Calculated properties

Within r2SCAN on HSE06 geometries, Ti on Hf's site next to a vacancy of O in HfSiO4 in I41/amd (charge -2, spin 1, about Cs symmetry, nucleus: O with 1 Si at 1.69 Å and 2 Hf at 2.14 to 2.22 Å, 3.97 Å from the atom with the most spin) is found to have an eQV_zz/h at the ¹⁷O nucleus of -2.63 MHz and an atomic spin population (Voronoi partitioning) of 0.000 electrons.
Within DD-PBE0 on HSE06 geometries, Ga-site Mn in cubic GaAs (charge 0, spin 2, about C3v symmetry, nucleus: Ga with 4 As at 2.44 to 2.46 Å, 4.01 Å from the atom with the most spin, mean of 3 alike) (remark: the isotropic part lacks core polarization) is found to have an A_iso(⁶⁹Ga) of 21.3 MHz and a ⁶⁹Ga anisotropic hyperfine parameter b (A∥ = a + 2b) of 0.71 MHz.
Within r2SCAN with semicore states, an O atom (bonded to 2 In, 1 Ga and 1 Zn at 1.92 to 2.31 Å) in a-InGaZnO (In:Ga:Zn = 3:1:1) (pristine structure from quench run 7) (remark: such values missed their lab check; a learned potential made the glass) is found to have a NQCC C_Q for ¹⁷O of 2.03 MHz.
Within PBE0-D3(BJ)/SMD//B3LYP-D4 with no outer waters, the aqueous conversion of [Ru(C3H2O4)2(H2O)2]²⁻ (octahedral, singlet, ligand bound by 4 carboxyl O) to [Ru(C3H2O4)2(H2O)3]²⁻ (octahedral, singlet, ligand bound by 3 carboxyl O) (balanced by liquid water; ligand, in any protonation state: malonate) (remark: not checked against measurements) is found to have a ΔG⦵ at 25 °C of 12.3 kJ mol⁻¹.
Vacancy-mediated Cu diffusion in RuSi in Pm-3m, No. 221 (substitutional on the Si site, paired with V_Si) was studied in PBEsol on r2SCAN geometries (remark: not checked against measurements; may not be converged with the cell's size), where its Eb(solute–vacancy), with Eb > 0 for attraction equals -0.28 eV.
Within HSE06 on r2SCAN+rVV10 geometries, anatase TiO2 with 1 In for Ti and 1 V for Ti in 16 formula units (lowest arrangement found, stress-free, space group P1) (remark: not checked against measurements) is found to have a theoretical Eg of 3.48 eV.
Within HSE06-D3(BJ)//r2SCAN+rVV10, the etch step (*O)SiF3 + ClF3(g) → *OClF2 + SiF4(g) (ClF3 breaking the last Si-O back bond; once the site has reacted with 2 HF) on low-cristobalite SiO2(101) carrying 4.9 single silanol (≡Si–OH) sites per nm² (lateral cell size: 1.63 nm²) is found to have a theoretical band gap of the thin slab before the reaction step, including surface states of 7.73 eV, a slab HOMO energy vs. vacuum before the reaction step of -9.20 eV, an E_LUMO − E_vac of the slab before reaction of -1.47 eV, a theoretical post-step slab gap (thin slab, incl. surface states, free of gaseous products) of 4.99 eV, a highest occupied eigenvalue of the reacted slab, referenced to the vacuum level, with no gas-phase products present of -9.34 eV and an E_LUMO − E_vac of the slab (after the step, any gaseous product desorbed) of -4.35 eV.
Within DFT-HSE06, the Li–Si complex (Li_Ga–Si_Ga) in wurtzite GaN in P63mc, No. 186 (charge +1, spin 1, about C1 symmetry, nucleus: Ga with 4 N at 1.92 to 1.95 Å, 1.95 Å from the atom with the most spin) (remark: the isotropic part lacks core polarization) is found to have an A_iso(⁶⁹Ga) of -52.3 MHz and a ⁶⁹Ga anisotropic hyperfine parameter b (A∥ = a + 2b) of 0.71 MHz.
Within rev-vdW-DF2 with spin-orbit coupling, AbC AcB-stacked antiparallel bilayer CdI2 (stacking listed bottom to top, anions in uppercase) (remark: not checked against measurements) is found to have a change in average atomic-site electrostatic potential from the bottom layer to the top layer of 10.9 mV.
A Ga atom (with a share of the trapped electrons; neighbours O at 1.89, 1.91 and 1.92 Å; nearest metal Zn at 2.45 Å; 3.36 Å from the defect) at interstitial H (charge -1; as a hydroxyl; nearest metals Zn at 2.5 Å, Zn at 2.6 Å, Ga at 2.7 Å, In at 2.9 Å and Zn at 3.0 Å) in a-InGaZnO (In:Ga:Zn = 1:1:2) was studied in LAK on r2SCAN geometries (remark: such values missed their lab check; a learned potential made the glass; metals trap two of the electrons, and in HSE06 such forms are almost never as stable as charge +1; includes a lasting rearrangement of the glass), where its ⁷¹Ga quadrupole coupling constant (C_Q) equals -21.8 MHz and its ηQ equals 0.33.
aqueous [Pd(C2HO4)(H2O)3]⁺ (square planar, singlet, ligand bound by 1 carboxyl O, protonated at carboxyl O; ligand, in any protonation state: oxalate) was studied in B3LYP-D4/C-PCM with no outer waters, where its length of the O–H bond to the most positive H atom equals 0.975 Å, its vibrational ZPE equals 302.4 kJ mol⁻¹ and its Pd coordination number equals 4.
Within DFT-r2SCAN, the Ca–Hf complex (Ca_Ga–Hf_Ga) in beta-Ga2O3 in C2/m, No. 12 (0 charge state, on the gallium site with 6 oxygen neighbors between 1.94 and 2.07 Å) (remark: such values missed their lab check) is found to have an initial-state chemical shift of the oxygen 1s binding energy for one atom 3.4 Å from the centre of the defect, referenced to the perfect lattice of 0.27 eV, an initial-state chemical shift of the oxygen 1s binding energy for one atom 3.5 Å from the centre of the defect, referenced to the perfect lattice of 0.09 eV, an initial-state O 1s core-level binding energy shift relative to pristine bulk for an atom 3.6 Å from the defect center (3rd highest value among 3 inequivalent site types at that distance) of -0.82 eV, an O 1s BE shift vs. defect-free bulk in the initial-state approximation (single atom 3.6 Å from the defect centre, 2nd highest in value of 3 environments at this distance) of -0.53 eV and an initial-state O 1s BE shift vs. pristine bulk (one atom at 3.6 Å from the defect center, highest-valued of 3 distinct environments there) of 0.24 eV.
Within DD-r2SCAN, interstitial N in HfZrO4 in Pc (net spin 1 μB at charge -2 and 0 μB at charge -3) (remark: one charge is never the lowest (negative U); the same atoms are lower as another defect; such values missed their lab check) is found to have a vertical photoluminescence energy for electron capture at charge -2 of 1.45 eV and a vertical electron photoionization energy of the defect in charge state -3 of 4.67 eV.
Within rev-vdW-DF2 on r2SCAN+rVV10 geometries, the reaction Si-O + NH3 → Si-NH2 + H-O of one molecule with one Si-O bond in vitreous Zn2SiO4 (for one 1.63 Å Si–O bond chosen for a low-energy transition state, attacked Si bonded to 4 O, leaving O bonded to 1 Si and 2 Zn at 112° and 141° to that bond) (remark: the same calculation in r2SCAN+rVV10 missed its lab check on reaction energies; a learned potential made the glass; other bonds change too; the search is unsure in glasses with a metal; the attacked bond doesn't fully break; includes a lasting rearrangement of the glass) is found to have an E(product) − E(empty glass) − E(free molecule) of 0.42 eV.
Within HSE06 on r2SCAN geometries, an O atom (bonded to 2 In and 2 Ga; 3.31 Å from the defect) at an O vacancy (charge 0; the missing O was bonded to 1 In and 2 Ga; nearest metals In at 1.5 Å, Ga at 1.9 Å, In at 3.2 Å, Ga at 3.2 Å and Ga at 3.4 Å) in amorphous In-Ga-O with In:Ga = 2:1 (remark: such values missed their lab check; a learned potential made the glass; includes a lasting rearrangement of the glass) is found to have a NQCC C_Q for ¹⁷O of -2.45 MHz.
interstitial O near the interface of amorphous Al2O3 on amorphous In3GaZn2O8 (1.4 Å into the amorphous Al2O3 from interface 2, bonded to 1 Al + 2 O at charge +2, bonded to 3 Al + 1 In at charge -2) was studied in DFT-HSE06 (remark: one site in one model; a metastable level; includes a wider rearrangement of the stack; this method missed its lab check), where its Et − Ev (-1/-2), a-In3GaZn2O8 equals 1.22 eV, its Ec − E(-1/-2), amorphous In3GaZn2O8 equals 1.04 eV, its Et − Ev (-1/-2), a-Al2O3 equals 1.66 eV and its Ec − E(-1/-2), amorphous Al2O3 equals 3.78 eV.
Within DFT-r2SCAN, a Zn atom (bonded to 5 O; 3.78 Å from the defect) at an O vacancy holding one H (charge +1; as H on metal; the missing O was bonded to 1 In and 2 Ga; nearest metals Ga at 1.9 Å, In at 2.1 Å, Ga at 2.4 Å, Zn at 2.8 Å and In at 3.6 Å) in amorphous In-Ga-Zn oxide (In:Ga:Zn = 1:2:1) (remark: such values missed their lab check; a learned potential made the glass; the sign means little, as η is near 1) is found to have a C_Q (e²qQ/h) of ⁶⁷Zn of -10.1 MHz and a ηQ of 0.99.
Within RPBE at r2SCAN's lattice, the F–Ge complex (F_C–Ge_Si) in 4H-SiC (4H, q = -1, C1 defect symmetry) is found to have a d(F–Si) at the defect of 1.662 Å.
The C–Sc complex (C_O–Sc_Hf) in monoclinic HfO2 in P21/c, No. 14 (charge +2, spin 1/2, on the O site with 3 Hf at a mean 2.08 Å, about C1 symmetry, nucleus: Sc with 6 O at 2.04 to 2.24 Å and 1 C at 2.65 Å, part of the defect, 2.65 Å from the atom with the most spin) was studied in r2SCAN on HSE06 geometries (remark: transition-metal guests' couplings missed their lab check), where its isotropic ⁴⁵Sc hyperfine coupling constant A_iso equals -3.81 MHz and its anisotropic hyperfine constant b of ⁴⁵Sc (A∥ = a + 2b) equals -0.68 MHz.
the gas-phase dissociation CoCp(SMe2) → CoCp + Me2S was studied in PBE0-D3(BJ)//ωB97X-D3(BJ) (remark: not checked against measurements), where its bond strength (BDE, 0 K) equals 1.46 eV.
CdTe in F-43m, No. 216 (uniaxial deformation normal to the (100) planes, Poisson effect suppressed) was studied in DFT-r2SCAN (remark: past the first instability in r2SCAN), where its volume strain εV in tension at ε = 45% equals 45.0 %, its volume strain εV in tension at ε = 48% equals 48.0 %, its volume strain εV in tension at ε = 51% equals 51.0 %, its volume strain εV in tension at ε = 54% equals 54.0 % and its volume strain εV in tension at ε = 57% equals 57.0 %.
The reaction 1/2 Cl2(g) → Cl(surface) on clean AlN(10-10) surface after uptake of 8.6 Cl atoms/nm² (in-plane supercell area: 0.93 nm2) was studied in rev-vdW-DF2//r2SCAN+rVV10 (remark: not checked against measurements; a rebuilt layer, which a real surface needn't reach), where its cumulative average reaction energy up to this coverage, starting from zero equals -1.81 eV and its mean energy change of the reaction on going from 6.5 nm⁻² to this coverage equals -0.76 eV.
The reaction C2H2(g) → C2H2* (addition to dangling bonds; one C atom bonds to each site) at the two atoms of one dimer (bare C and bare C) on otherwise H-passivated diamond(001)-2×1 (1.01 nm² simulation cell) was studied in r2SCAN+rVV10, where its ZPE(adsorbed state before reaction) − ZPE(separated reactants) equals 0.02 eV and its ΔE_ZPE of the product state, referenced to the separated reactants equals 0.18 eV.
Within r2SCAN+rVV10//rev-vdW-DF2, RhCl(CO)2* → RhCl(CO)* + CO* on Rh(100) (remark: the same calculation in rev-vdW-DF2 missed its lab check; it probably has a faster way to split) is found to have an intrinsic activation energy of the surface step, from the adsorbed reactant of 0.04 eV and an energy of the activated complex relative to the reactant in the gas phase of -4.52 eV.
Within HSE06 on r2SCAN+rVV10 geometries, Al0.75Sc0.25N (wurtzite), Si content 6.25% of cation sites, compensating cation vacancies 2.08% of cation sites ((0001) film, biaxial strain ε = +3%, one Al32Sc12Si3N48 quasirandom cell, lowest-lying unconstrained +P to −P path found, 48 f.u.) is found to have a theoretical Eg (at the transition state) of 3.83 eV.
Within rev-vdW-DF2, an ordered monolayer of the carboxylic acid C12H25NO2 (R-COOH → RCOO* + ½ H2, R = 11-aminoundecyl) on bare W(110) (4.04 molecules per nm², 2 per cell) (remark: a carboxylate has bent over, and binds through its carbon too) is found to have a count of tail torsion angles in the gauche state of 0 per cell, an average number of bonds anchoring the adsorbate to the surface of 4 per molecule, an avg. bond length, adsorbate O to substrate W of 2.15 Å and an avg. bond length, adsorbate C to substrate W of 2.45 Å.
Within HSE06 on r2SCAN geometries, an In atom (bonded to 5 O; 3.89 Å from the defect) at interstitial H (charge -1; as H on metal; nearest metals In at 1.9 Å, In at 2.0 Å, Zn at 2.9 Å, In at 3.1 Å and In at 3.1 Å) in amorphous In-Zn-O with In:Zn = 2:1 (remark: such values missed their lab check, which had only other elements; a learned potential made the glass; usually not the lowest form at this charge) is found to have a C_Q (e²qQ/h) of ¹¹⁵In of 253 MHz.
Within DFT-r2SCAN, missing O atom near the interface of a Si2N2O film on Si(001) (d = 1.9 Å from interface 1 into a-Si2N2O, local coordination 2 × Si) (remark: one site in one model; shallow levels aren't counted) is found to have a defect charge stable across the Si bandgap of 0.00 e.
Within DD-RSH-CAM, C-site Ce in Si2CN4 in Aea2, No. 41 (remark: this charge state isn't settled) is found to have a r_min(Ce–N), charge state q = 0 of 1.90 Å, a Ce off-site displacement, q = 0 of 1.53 Å, a r_min(Ce–N), charge state q = -1 of 2.04 Å, a Ce off-site displacement, q = -1 of 1.71 Å, a r_min(Ce–N), charge state q = -2 of 2.09 Å and a Ce off-site displacement, q = -2 of 1.78 Å.
Within DLPNO-CCSD(T)/CBS//B3LYP-D4 plus ωB97M-V/SMD solvation, Si-N bond rupture at SiF2-NH in the SiF2NH(SiH2NH) ring by F⁻ in aqueous solution, as a cluster model of SiN_x (plus 3 explicit H2O, etchant conc. 1 M, proceeding associatively) (remark: this method missed its lab check; the change with temperature is unreliable; ωB97M-V's Si-N barriers are far below those from measured etch rates) is found to have a log10 of the Eyring rate constant per bond (s⁻¹) at 80 °C and 1 M etchant of 6.4.
A gain peak (mostly the antisymmetric stretch of H bonded to B and Ge) in the infrared difference spectrum (after less before, reacting groups only, field normal to the surface, 20 cm-1 line width) of the step B2H6(g) → BH3* + BH3(g) (at two bonded surface atoms (bare Ge and bare Ge)) on otherwise H-covered Ge(110) (1.4 nm² cell) was studied in r2SCAN+rVV10 (remark: the product may have lower forms), where its wave number (harmonic) equals 1393 cm^-1.
Within r2SCAN molecular dynamics, the recoil ejection of F from the surface of Si0.5Ge0.5 (100) (2×1) dimer-reconstructed surface, one H per dimer atom, partly F-substituted (4.9 F/nm² in place of H) (kick along the outward normal to the F atom, which has 1 F-Si bond to the surface and is outermost, 1.22 nm² cell at 0 K, one trajectory after a recoil of 5.167 eV, the departing fragment being the kicked atoms with any ligands that hung on them, less any that have broken away) (remark: may be off, as the trajectory didn't conserve energy well) is found to have a sum of the atomic-sphere magnetic moments of the departing fragment at 7.72 fs of 0.00 Bohr magnetons, a sum of the atomic-sphere magnetic moments of the departing fragment at 16.59 fs of 0.00 Bohr magnetons, a sum of the atomic-sphere magnetic moments of the departing fragment at 48.09 fs of 0.03 Bohr magnetons, a sum of the atomic-sphere magnetic moments of the departing fragment at 67.59 fs of 0.06 Bohr magnetons and a sum of the atomic-sphere magnetic moments of the departing fragment at 193.59 fs of 0.08 Bohr magnetons.